First-principles data

| Crystal | System | Method | Remark | Result |
|---|---|---|---|---|
| I1 stacking fault on (0 0 0 1) with displacement vector 1/6[2 0 -2 3] in hcp Ru | - | PBEsol + Landauer transport | the same calculation in r2SCAN missed its lab check | specific resistance 0.212 fΩ m²; mean electron reflectivity 26.1 %; areal Landauer conductance 1.233 ×10¹⁵ S/m² |
| asymmetric 48.6° grain boundary (2 -5 0)/(-14 -1 8) (Σ87) in CsCl-type NiAl | - | PBEsol + Landauer transport | the same calculation in r2SCAN missed its lab check on pure metals' clean boundaries | specific resistance 0.684 fΩ m²; average electron reflection coefficient, incident from the (2 -5 0) grain 40.6 %; average electron reflection coefficient, incident from the (-14 -1 8) grain 41.5 %; areal Landauer conductance 0.5998 ×10¹⁵ S/m² |
| Σ9 (114)[1-10] symmetric tilt grain boundary in CsCl-type IrAl | - | PBEsol with spin–orbit coupling + Landauer transport | the same calculation in r2SCAN missed its lab check on pure metals' clean boundaries | specific resistance 8.10 fΩ m²; mean electron reflectivity 71.8 %; areal Landauer conductance 0.08854 ×10¹⁵ S/m² |
| fcc gold grain boundary (Σ5, symmetric tilt, (210) plane, [001] axis) | - | r²SCAN + Landauer transport | this method missed its lab check | specific resistance 0.259 fΩ m²; mean electron reflectivity 18.8 %; areal Landauer conductance 0.7268 ×10¹⁵ S/m² |
| Mo-rich antiphase boundary on (0 0 1) with displacement vector 1/3[0 0 -1] in C11b MoSi2 | - | r²SCAN + Landauer transport | this method missed its lab check on pure metals' clean boundaries; sensitive to the cell, as the crystal has few channels | specific resistance 16.4 fΩ m²; mean electron reflectivity 66.3 %; areal Landauer conductance 0.04030 ×10¹⁵ S/m² |
| the asymmetric 43.2° grain boundary (5 -8 4)/(-10 -2 1) (Σ35) in fcc Cu | - | r²SCAN + Landauer transport | this method missed its lab check; a form of nearly equal energy has another resistance | specific resistance 0.179 fΩ m²; average electron reflection coefficient, incident from the (5 -8 4) grain 16.7 %; average electron reflection coefficient, incident from the (-10 -2 1) grain 16.9 %; areal Landauer conductance 0.9392 ×10¹⁵ S/m² |
| bcc W(110) / C11b WSi2(110) junction | bottom-up sequence, lattice matching 10:4 (surface cells), largest strain 0.5%, in-plane rotation of close-packed rows 5° per successive crystal | LAK + Landauer transport | the same calculation in r2SCAN missed its lab check on sharp joins of pure metals; an idealized interface; sensitive to the cell, as the crystal has few channels | specific resistance 11.2 fΩ m²; mean electron reflectivity seen from the lower W 90.9 %; mean interface reflection probability for electrons from the upper WSi₂ 50.9 %; areal Landauer conductance 0.06340 ×10¹⁵ S/m² |
| (31-41) twin boundary in WC-type WC | - | PBEsol + Landauer transport | the same calculation in r2SCAN missed its lab check on pure metals' clean boundaries | specific resistance 6.89 fΩ m²; mean electron reflectivity 67.7 %; areal Landauer conductance 0.09815 ×10¹⁵ S/m² |